DFT results

Crystal  Space group  Case  Theory  Remark  Weakest principal silicon-29 hyperfine coupling [MHz]  ²⁹Si principal hyperfine coupling constant (intermediate in magnitude) [MHz]  Largest-magnitude principal value of the ²⁹Si hyperfine tensor [MHz]
4H-SiC  P63mc  Ga on Si's site next to interstitial O, 4H polytype, charge 0, spin 1/2, on the quasi-cubic site of Si, about Cs symmetry, nucleus: Si with 4 C at 1.81 to 1.88 Å, 1.81 Å from the atom with the most spin, mean of 2 alike  HSE06  the isotropic part lacks core polarization  31.1  32.2  34.3
diamond cubic Si  Fd-3m  Al on Si's site next to Te on Si's site, charge 0, spin 1/2, about C3v symmetry, nucleus: Si with 3 Si at 2.34 Å and 1 Te at 2.62 Å, with the most spin, mean of 3 alike  HSE06  the cell is far too small for this state; the isotropic part lacks core polarization  -2.97  -3.14  -29.2
beta-Si3N4  P63/m  Ag on Si's site, charge -2, spin 1/2, about Cs symmetry, nucleus: Si with 4 N at 1.67 to 1.74 Å, 3.06 Å from the atom with the most spin  HSE06  the isotropic part lacks core polarization  2.46  8.18  8.60
quartz (silica)  P3_221  Zr-on-Si substitution complexed with a C-on-Si substitution, charge +1, spin 1/2, about C1 symmetry, nucleus: Si with 4 O at 1.60 to 1.63 Å, 3.4 Å from the atom with the most spin  HSE06  the isotropic part lacks core polarization  0.54  1.99  2.13